Calculated properties

compound	case	theory	result
gaseous IrCp2⁻	singlet, anion of: bis(cyclopentadienyl)iridium	ωB97X-D3(BJ)	Hirshfeld charge on Ir 0.07 e; least positive Hirshfeld charge on one cyclopentadienyl ligand -0.64 e; most positive Hirshfeld charge on one cyclopentadienyl ligand -0.43 e
gaseous IrCl2(OH)⁻	doublet, anion of: dichloro(hydroxo)iridium	ωB97X-D3(BJ)	Hirshfeld charge on Ir 0.02 e; Hirshfeld q_min(Cl) -0.40 e; highest net charge on an individual chlorine atom from Hirshfeld population analysis -0.33 e; Hirshfeld charge on the OH ligand -0.29 e; Hirshfeld spin on Ir 0.81; lowest Hirshfeld spin population on a single Cl atom -0.01